{"formula": "HfMoS2Te2", "sg": "P-3m1", "xc": "r2SCAN+rVV10", "remark": "doubtful: it relaxed to a cell whose proportions differ from the given one's by over 8%", "enthalpy of formation [eV atom⁻¹]": -0.7}